the O interstitial at the asymmetric Σ75 (3 -4 0)/(2 -11 10) GB (θ = 52.2°) in CsCl-structured RuAl (site at rank 1 of 127 in descending stability according to a machine-learned interatomic potential, solute atoms per area 0.75 nm⁻²) was studied in r2SCAN, where its shortest O–Al interatomic distance equals 1.78 Å, its Bader charge of the O solute equals -1.50 e and its Voronoi atomic volume at the oxygen solute equals 11.8 Å3. The Ti_Al + O_i defect complex in Al2Cu (I4/mcm) (θ phase structure, 96-site supercell, 3.68 Å apart, sharing 1 host neighbour, O beside 4 Al) was studied in r2SCAN, where its minimum O-Al distance equals 1.91 Å. O at an interstitial site (O_i) in AlNi (Pm-3m) (other low-energy O site, coordination shell 3 Al + 2 Ni, distance to nearest ideal Ni position 1.47 Å) was studied in r2SCAN, where its minimum O-Al distance equals 1.82 Å and its minimum O-Ni distance equals 1.89 Å. The W_Al + O_i defect complex in Al (Fm-3m) (108-site cell, d_pair = 3.44 Å, 2 host neighbors in common, CN(O–Al) = 4) was studied in r2SCAN, where its minimum O-Al distance equals 1.83 Å. Within r2SCAN, O bound to the Au vacancy in Al2Au (Fm-3m) (O at a site neighboring 3 Al) is found to have a minimum O-Al distance of 1.82 Å and an O offset from the closest perfect-lattice Au position (a vacancy) of 1.34 Å. Within r2SCAN, O bound to the Al vacancy in AlRh (Pm-3m) (O coordinated by 4 Al and 1 Rh, one Rh displaced from its lattice site onto the Al sublattice) is found to have a minimum O-Al distance of 1.95 Å, a minimum O-Rh distance of 2.11 Å and an O offset from the closest perfect-lattice Rh position (a vacancy) of 1.15 Å.